Calculated properties

Q: What does r²SCAN+rVV10 give for a Mo_i center in indium aluminum arsenide In3AlAs4 (space group #215) (alloy with an ordered atomic arrangement)?
A: The nearest-neighbour Mo–Al distance, charge state +3 is 2.76 Å and the nearest-neighbour Mo–Al distance, charge state +2 is 2.61 Å.

Task: estimate the r²SCAN on HSE06 geometries result for Al on Si's site next to Al on Si's site in diamond cubic Si (space group Fd-3m) (charge -1, spin 1/2, about D3d symmetry, nucleus: Si with 4 Si at 2.34 to 2.36 Å, 3.89 Å from the atom with the most spin, mean of 12 alike) (remark: the isotropic part lacks core polarization).
Answer: ²⁹Si isotropic hyperfine coupling constant 1.03 MHz and A_dip(²⁹Si) (A∥ = A_iso + 2A_dip) 0.15 MHz

Q: What does rev-vdW-DF2 give for the reaction Al(N(CH3)2)3* + Ti(N(CH3)2)2Cl2* → Al(N(CH3)2)3Cl* + Ti(N(CH3)2)2Cl* on Al-terminated γ-TiAl(110)?
A: The Ti-Cl bond length in the transition state (breaking bond) is 3.17 Å, the Al-Cl separation at the saddle point for the nascent bond is 2.87 Å, the magnitude of the imaginary vibrational wavenumber at the saddle point, slab kept rigid is 138 cm-1, the net Bader charge on the adsorbate in the activated complex is -2.34 e and the ZPE correction to the forward barrier is 0.00 eV.

Task: estimate the DFT-PBEsol result for a Ni_Sc center in L12 scandium trialuminide (space group #221) (remark: not checked against measurements).
Answer: relaxation volume -4.6 Å^3, min. slope of formation energy vs. (001) in-plane biaxial tensile strain across orientational variants of the defect 19 meV/%, max. slope of formation energy vs. (001) in-plane biaxial tensile strain across orientational variants of the defect 86 meV/%, strain sensitivity of the defect formation energy under [100] uniaxial tensile stress, signed minimum over orientations -20 meV/% and strain sensitivity of the defect formation energy under [100] uniaxial tensile stress, signed maximum over orientations 35 meV/%

Q: What does r²SCAN+rVV10 give for pseudomorphic V/Pd(111) (1-ML overlayer) (remark: the slab's magnetism may be an artefact)?
A: The work function (WF) is 4.50 eV, the nearest-neighbor distance from the first layer to substrate Pd is 2.59 Å, the first-layer Bader charge per atom is 0.44 e, the unsigned Hirshfeld spin moment per atom in the outermost layer is 1.59 μB and the Ed − EF of the surface layer is 0.35 eV.

Task: estimate the r²SCAN+rVV10//rev-vdW-DF2 result for MoO2Cl2 on Cl-precovered Mo(110) (8.0 Cl/nm²) (supercell area of 1.12 nm²) (remark: the same calculation in rev-vdW-DF2 missed its lab check on clean surfaces; the layer rearranges into a higher form than its reference, and a lower one may exist).
Answer: energy of adsorption (negative = exothermic) -2.00 eV

Q: What does ωB97M-V//ωB97X-D3(BJ) give for the gas-phase dissociative electron attachment e⁻ + IrCl(NH2) → IrCl + NH2⁻ (remark: not checked against measurements; a ground state's spin is unsure)?
A: The minimum energy thermochemically required for the reaction at 0 K is 2.70 eV.

Task: estimate the ωB97M-V with measured sublimation enthalpies result for the reaction Ru(cymene)(chd)(g) + 5 HCHO(g) → Ru(s) + 8 C2H2(g) + 5 CO(g) + 8 H2(g) (chd: 1,3-cyclohexadiene, cymene: p-cymene) (remark: this method missed its lab check).
Answer: reaction enthalpy at 298 K 18.05 eV

Task: estimate the LC-ωPBE-D3(BJ)/SMD//B3LYP-D4 with no outer waters result for the aqueous equilibrium [Au(H2O)2]⁺ + SO4²⁻ ⇌ [Au(SO4)(H2O)]⁻ + H2O (ligand, in any protonation state: sulfate) (remark: the same calculation in ωB97M-V/SMD missed its lab check; the method's mean absolute error on like measurements is 8.8 log units).
Answer: log stability constant (log₁₀ K) at 25 °C 9.0

Task: estimate the PBE0-D3(BJ)//ωB97X-D3(BJ) result for the dissociation of MgHCl into MgH and Cl in the gas phase (remark: not checked against measurements).
Answer: bond strength (BDE, 0 K) 4.74 eV

Q: What does RPBE on rescaled r²SCAN geometries give for O trapped at a vacancy in Pt (space group Fm-3m) (O next to 3 Pt, including the vacancy's formation, O taken from H2O with release of H2) (remark: not checked against measurements; run without spin, though r2SCAN would give the crystal moments)?
A: The heat of solution without zero-point correction is 3.72 eV and the impurity solution energy after r2SCAN zero-point correction is 3.51 eV.

Task: estimate the optB88-vdW//rev-vdW-DF2 result for HCHO adsorbed on Si-terminated hexagonal MoSi2(10-11) (remark: the same calculation in rev-vdW-DF2 missed its lab check on binding energies).
Answer: harmonic-oscillator adsorption free energy at 10 Pa, 200 °C -0.58 eV, harmonic-oscillator adsorption free energy at 10 Pa, 300 °C -0.32 eV and harmonic-oscillator adsorption free energy at 10 Pa, 400 °C -0.06 eV

Task: estimate the r²SCAN+rVV10 result for the reaction O-H* + ZrCl4 → O-ZrCl3* + HCl (first ligand exchange) on Ge(100)-(2×1):OH,H with one OH and one H per dimer and the OH groups aligned along one side of the row (1.28 nm² supercell).
Answer: d(H–Cl) at the TS (bond formed) 1.33 Å, d(Zr–O) at the TS (bond formed) 2.00 Å, R(O-H) in the transition-state geometry, bond broken 1.73 Å, R(Zr-Cl) in the transition-state geometry, bond broken 2.87 Å and lower-bound estimate of the transition structure's imaginary frequency 111 cm-1

Task: estimate the DFT (r2SCAN) result for a F_i center in tetragonal BTO (space group #99) (remark: the perfect host is probably unstable at 0 K).
Answer: Q_Bader(F), q = +1 -0.82 e and Q_Bader(F), q = -1 -0.77 e

Q: What does a collision-limit estimate on r²SCAN-D4//PBE0-D3(BJ) give for the gas-phase reaction [InH2F]2 → 2 InH2F (remark: not checked against measurements)?
A: The upper bound on log10(k∞/s⁻¹) at 200 °C is -3.5, the upper bound on log10(k∞/s⁻¹) at 300 °C is 0.2 and the upper bound on log10(k∞/s⁻¹) at 400 °C is 2.8.

Q: What does PW6B95-D3(BJ)//ωB97X-D3(BJ) give for the gas-phase protolysis MoO2Br2 + CH3CH(CH3)OH → MoO2(CH3CH(CH3)O)Br + HBr (remark: the same calculation in ωB97M-V missed its lab check on activation energies)?
A: The activation enthalpy at 298 K relative to the separated reactants on the singlet surface is 27.4 kJ mol⁻¹.

Task: estimate the hybrid DFT (HSE06) result for a Fe_Al center in alpha-aluminum oxide (charge +1, spin 1, about C1 symmetry, nucleus: Al with 6 O at 1.84 to 1.99 Å, 2.81 Å from the atom with the most spin) (remark: the isotropic part lacks core polarization).
Answer: smallest-magnitude principal component of A(²⁷Al) 4.60 MHz, principal ²⁷Al hyperfine coupling of second-largest magnitude 4.61 MHz and ²⁷Al principal hyperfine constant Aii (largest in magnitude) 8.09 MHz

Task: estimate the DFT-PBEsol result for a Si_Al center in Ru-Al compound Ru2Al3 (space group #139) (Al 2a site) (remark: not checked against measurements).
Answer: ΔEf relative to the most stable Si site (Ru-rich limit set by E_f = 0 for a native defect) 0.31 eV, ΔEf relative to the most stable Si site (Al-rich limit set by E_f = 0 for a native defect) 0.31 eV and defect formation energy relative to the lowest-energy Si site, with chemical potentials halfway between their extremes 0.31 eV

Q: What does DFT (r2SCAN) give for tetragonal (P42/nmc) Hf0.5Zr0.5O2 with Cr on 18.8% of the cation sites and compensating vacancies on 4.69% of the O sites (stress-free, one quasi-random Hf13Zr13Cr6O61 cell) (remark: not checked against measurements; the tetragonal cell is distorted, and is tetragonal only on average)?
A: The pseudocubic short-axis length is 5.052 Å, the intermediate-length cell edge in the pseudocubic setting is 5.059 Å and the longest cell edge in the pseudocubic setting is 5.192 Å.

Q: What does DFT (r2SCAN) give for an H atom (neighbours Zn at 1.66 Å (which has 3 O), Zn at 1.78 Å (3 O), Zn at 2.01 Å (2 O); nearest O at 2.77 and 2.79 Å) at an O vacancy holding one H (charge -1; as H on metal; the missing O was bonded to 1 Ga and 3 Zn; nearest metals Zn at 1.4 Å, Zn at 1.9 Å, Zn at 2.0 Å, Ga at 2.3 Å and Zn at 3.3 Å) in a-Ga-Zn-O (cation ratio Ga:Zn = 1:5) (remark: such values missed their lab check, which had only other elements; a learned potential made the glass; it may ionize in a larger cell; metals trap two of the electrons, and in HSE06 such forms are almost never as stable as charge +1)?
A: The ²H quadrupolar coupling constant (C_Q) is 0.053 MHz and the electric-field-gradient (EFG) asymmetry η is 0.52.

Task: estimate the PBE0-D3(BJ)/SMD//B3LYP-D4 result for OH⁻-mediated Ge–Si bond scission in the SiGe model cluster Ge(OH)3-SiH3 in water (plus 3 explicit H2O, etchant conc. 1 M, proceeding associatively) (remark: this method missed its lab check; the change with temperature is unreliable; ωB97M-V's barriers for Ge and SiGe are far above those from measured etch rates).
Answer: log10 of the reaction rate per bond in 1/s from the Eyring equation at 80 °C with 1 M etchant -0.3

Q: What does B2GP-PLYP-D3(BJ)//ωB97X-D3(BJ) give for As(SH) → As + SH (gas phase) (remark: not checked against measurements)?
A: The bond strength (BDE, 0 K) is 2.44 eV.

Q: What does r²SCAN+rVV10 give for a free-standing (101) slab of polar orthorhombic (Pca21) ZrO2 with 8 cation layers (1 × (2 Cl in place of one O) on each side of the 37 Å² cell, polar c-axis, sides named by the as-cut polarization direction) (remark: not checked against measurements; the film left that phase as it relaxed, and what it became depends on the search)?
A: The expansion (+) or contraction (−) of the 1–2 cation layer spacing relative to bulk (numbering starts at the face the polarization points toward) is -15.9 %, the expansion (+) or contraction (−) of the 2–3 cation layer spacing relative to bulk (numbering starts at the face the polarization points toward) is 13.7 %, the expansion (+) or contraction (−) of the 3–4 cation layer spacing relative to bulk (numbering starts at the face the polarization points toward) is -12.4 %, the expansion (+) or contraction (−) of the 4–5 cation layer spacing relative to bulk (numbering starts at the face the polarization points toward) is 12.2 %, the expansion (+) or contraction (−) of the 5–6 cation layer spacing relative to bulk (numbering starts at the face the polarization points toward) is -12.4 % and the expansion (+) or contraction (−) of the 6–7 cation layer spacing relative to bulk (numbering starts at the face the polarization points toward) is 13.7 %.

Q: What does transition-state theory on rev-vdW-DF2//r²SCAN+rVV10 give for MoO2Cl2 adsorbed on a full inhibitor layer of aniline (bound by aniline → C6H6N* + ½ H2; 2.0 per nm²) on W(110) (clean surface) (at a gas pressure of 10 Pa, in a 1.48 nm² simulation cell) (remark: not checked against measurements; with estimated vibrations)?
A: The log10 of the equilibrium site occupancy (fraction of sites) by the intact molecule at 400 °C, neglecting reactions is 0.0.